Computed values

When S segregants at the asymmetric 52.2° Σ75 (3 -4 0)/(2 -11 10) grain boundary in fcc Cu (lowest arrangement found, 4.17 solute atoms per nm²) is calculated with LAK + Landauer transport (remark: the same calculation in r2SCAN missed its lab check on pure metals' clean boundaries; the solute changed the boundary's structure; a lower structure may exist), the specific resistance added to the clean boundary's is 0.485 fΩ m², the specific resistance is 0.687 fΩ m², the mean electron reflection probability is 44.5 % and the Landauer conductance per area is 0.6475 ×10¹⁵ S/m².
We ran RPBE//rev-vdW-DF2 on cyclo[CH(SiH)CHCHCHCH]* → Cp(ads) + SiH* on the Si-terminated (111) surface of CoSi2 (remark: not checked against measurements) and found that its reaction energy (each species adsorbed separately) is 0.05 eV.
When the point defect C(In) in bixbyite indium oxide (Ia-3) (1×10²⁰ cm⁻³ of C_In defects with charge +1, C2 host site, C relaxed into an interstitial-vacancy-like configuration, phonon scattering by free carriers ignored) is calculated with HSE06 (partly with r2SCAN force constants) + T-matrix and Boltzmann transport (remark: the same calculation in r2SCAN missed its lab check on dopants that give free carriers; the defect's scattering is probably a little low; rough, as an atom is too loosely held to be harmonic), the reduction of the lattice thermal conductivity at 300 K is 32 % and the added thermal resistivity at 300 K is 37 m K/kW.
We ran LC-ωPBE-D3(BJ)/SMD//B3LYP-D4 on the aqueous cleavage of the In-O bond of [In(OH)3-OSi(OH)3]⁻ (a cluster model of a silicate of In) by acid hydrolysis with H3O⁺ (with 3 extra water molecules treated explicitly, 1 mol L⁻¹ etchant, via hydrolysis) (remark: this method missed its lab check; the change with temperature is unreliable; the metal has fewer neighbors than in many solids, so may react far more easily than its film; the metal may hold too few waters; ωB97M-V's barriers on metals are below measured ones; forms with a further bridge, which can be much lower, were left out) and found that its log10 of the Eyring rate per bond in s⁻¹ (80 °C, 1 mol/L of etchant) is 7.1 and its log10 of the Eyring rate per bond in s⁻¹ (160 °C, 1 mol/L of etchant) is 8.1.
When wurtzite ZnO alloyed with Mg at 8.33% of the cation sites (zero stress, single Zn44Mg4O48 SQS, homogeneous polarization switching via the nonpolar h-BN-like phase) is calculated with DFT (LDA) (remark: not checked against measurements), the switching barrier is 106.6 meV per formula unit and the energy of the reversed state relative to the start, with the dopants left in place is 0.0 meV per formula unit.
When the reaction O-H* + AlMe2Cl → O-AlMeCl* + CH4 (first ligand exchange) on hydroxylated m-HfO2(001) with 7.6 bridging OH groups per nm² (1.06 nm² simulation cell) is calculated with transition-state theory on r2SCAN+rVV10 (remark: this method missed its lab check on barriers), the log10 of the rate constant of crossing the barrier in s⁻¹ (from the adsorbed state, 100 °C) is 8.4, the log10 of the rate constant of crossing the barrier in s⁻¹ (from the adsorbed state, 200 °C) is 9.3, the log10 of the rate constant of crossing the barrier in s⁻¹ (from the adsorbed state, 300 °C) is 9.9 and the log10 of the rate constant of crossing the barrier in s⁻¹ (from the adsorbed state, 400 °C) is 10.3.
When indium-doped ZrO2 in the polar Pca2_1 phase, In on 6.25% of cation sites with compensating V_O on 1.56% of O sites ((001) film, -2% biaxial strain, one Zr30In2O63 SQS) is calculated with DFT (r2SCAN) (remark: not checked against measurements), the lattice constant a is 5.180 Å, the lattice constant b is 4.978 Å and the lattice constant c is 5.181 Å.
We ran ωB97X-D3(BJ) on gaseous Cu(CH3CH(CH2)NC(CH3)NCH(CH3)CH3) and found that its dipole moment is 2.92 D.
When a (100)-oriented surface of CuAl (C2/m) (outer planes as cut: Cu/Al/Al/Cu at depths of 0.0/0.1/0.5/1.3 Å, axes: 12.1 × 4.1 × 6.9 Å) is calculated with rev-vdW-DF2 (remark: not checked against measurements), the work function is 4.20 eV.
We ran RPBE//rev-vdW-DF2 on the dissociation of adsorbed CHCO into adsorbed CHC and O on Rh(211) and found that its activation barrier from the adsorbed reactant is 1.54 eV.
When gaseous AlFBr⁺ (singlet, cation of: bromofluoroaluminium) is calculated with ωB97X-D3(BJ), the Hirshfeld charge on the Al atom is 1.08 e, the Hirshfeld charge on the F atom is -0.20 e and the Hirshfeld charge on the Br atom is 0.12 e.
We ran r2SCAN + Boltzmann transport with a constant mean free path on CaPtSi (P213) (structure optimized with r2SCAN) (remark: not checked against measurements) and found that its transverse orbital magnetoresistance Δρ/ρ (averaged over three axes, with field times mean free path at 100 T nm) is 0.86 %, its transverse orbital magnetoresistance Δρ/ρ (averaged over three axes, with field times mean free path at 1000 T nm) is 39 %, its longitudinal orbital magnetoresistance Δρ/ρ (averaged over three axes, with field times mean free path at 100 T nm) is 0.38 % and its longitudinal orbital magnetoresistance Δρ/ρ (averaged over three axes, with field times mean free path at 1000 T nm) is 7.6 %.